a-Si<sub>3</sub>N<sub>4</sub> surface at coverages of 4.3 nm⁻² for NH<sub>2</sub> and 4.3 nm⁻² for NH, surface N atom (bonded to 3 Si, and to O of the adsorbate; 1.5 Å below the adsorbate-free surface's top heavy atom) beside intact adsorbed O3, coverage 0.86 per nm² by HSE06 ΔSCF on r²SCAN+rVV10 geometries (remark: its lab check passed, but had no case like this; one small patch, and a learned potential made the glass; the surface is metastable, as it has a lower form; at best metastable, as a reacted form is lower) → core-level N 1s binding energy (from the vacuum level of the adsorbate-free surface, calibrated to one measured line) 404.15 eV, core-level N 1s binding-energy shift (relative to the substrate's own line) 3.08 eV
La<sub>3</sub>Te<sub>4</sub> (space group I-43d, cubic), r2SCAN structure by PBEsol + Boltzmann transport with a constant mean free path (remark: the same calculation in r2SCAN missed its lab check; without dispersion, so weakly bound layers or chains may lie too far apart) → apparent carrier density from the size of the mean Hall coefficient at 295 K 0.469 ×10²² cm⁻³, Hall mobility at 295 K per nm of mean free path 4.50 cm²/(V s)
a single Mo adatom on Cu(100) with Pd in a quarter of its top layer by transition-state theory on RPBE with r²SCAN+rVV10's prefactor (remark: not checked against measurements; the added element's arrangement is assumed) → rate per path of hopping in the easiest direction (25 °C) 39000 s⁻¹, rate per path of hopping in the easiest direction (100 °C) 1.5e+06 s⁻¹, rate per path of hopping in the easiest direction (250 °C) 9.4e+07 s⁻¹, rate per path of hopping in the easiest direction (400 °C) 9.4e+08 s⁻¹
reaction Cu(dmap)2(g) + 2 Al(CH3CH(CH2)CH3)3(g) → CuAl2(s) + Hdmap(g) + CH3N(CH3)CH2C(CH3)O(g) + 6 CH3C(CH2)CH3(g) + 3 H2(g), Hdmap: 1-dimethylamino-2-propanol, dmap: 1-dimethylamino-2-propoxide by r²SCAN+rVV10//rev-vdW-DF2 (remark: this method missed its lab check, putting depositions too far uphill) → electronic reaction energy 3.86 eV, reaction free energy with each gas at 1 bar (200 °C) -3.02 eV, reaction free energy with each gas at 1 bar (300 °C) -4.26 eV, reaction free energy with each gas at 1 bar (400 °C) -5.50 eV
Ga-doped orthorhombic Pbcn HfO<sub>2</sub> with 18.8% of cation sites doped and charge-compensating O vacancies on 4.69% of O sites, stress-free, one quasi-random Hf26Ga6O61 cell by r²SCAN+rVV10 → volume per cation site 35.44 Å³
a-HfO<sub>2</sub> slab with 6.7 surface OH per nm², reaction O-H* + HfCp(NMe2)3 → O-Hf(C5H5)(NMe2)2* + HNMe2 (HfCp(NMe2)3 = (cyclopentadienyl)tris(dimethylamido)hafnium) at a full inhibitor layer of isopropanol (bound by iPrOH + OH* → C3H7O* + H2O; 5.0 per nm²), less one molecule per cell,, 1.19 nm² cell, gas at 10 Pa by transition-state theory on rev-vdW-DF2//r²SCAN+rVV10 (remark: not checked against measurements; from a constrained structure, not a true saddle; one patch of a glass that a learned potential made; with estimated vibrations) → log10 of the rate constant of the reaction from the adsorbed state in s⁻¹ (250 °C) -34.0
the reaction Al(CH3)2Cl2* → Al(CH3)2Cl* + Cl* on Al-terminated Al3Ta(110) by rev-vdW-DF2 (remark: an earlier saddle may be higher) → Al-Cl distance in the transition state (breaking bond) 3.94 Å, magnitude of the transition state's imaginary frequency (rigid slab) 29 cm-1, net Bader charge on the adsorbate in the transition state -1.06 e, zero-point correction to the forward barrier -0.02 eV
neutral Y atom interacting with a neutral Nb atom in vacuum, lowest electronic state found, classical scattering by the repulsive part of the potential, by centre-of-mass energy by scalar-relativistic ωB97M-V (remark: not checked against measurements) → momentum-transfer cross section (at 100 eV) 4.76 Å², momentum-transfer cross section (at 300 eV) 3.07 Å², momentum-transfer cross section (at 1000 eV) 1.68 Å², momentum-transfer cross section (at 3000 eV) 0.868 Å²